First-principles data

[hybrid DFT (HSE06)] magnesium cadmium mercury selenide Mg₂CdHgSe₄ [P1]: theoretical largest eigenvalue gap in the neighborhood of the Fermi level = 1.856 eV, theoretical electronic gap between occupied and empty levels = 1.856 eV
[DFT (r2SCAN)] V3C2 [Cmcm], (010) surface, 9.3 Å film: WF = 4.70 eV